## HfO$_{2}$ in Pca2$_{1}$, native O interstitial, net magnetization 1 μB (q = -1), 0 μB (q = -2)
r2SCAN + one-dimensional multiphonon theory with HSE06 coupling results
remark: one charge is never the lowest (negative U); such values missed their lab check badly, and real capture can be far faster
direct nonradiative multiphonon electron capture cross section at T = 300 K, initial charge state -1: 1.3e-24 cm²